Within r2SCAN meta-GGA, Hf3VP4 [P3m1] is found to have a ΔH_f of -1.27 eV/atom.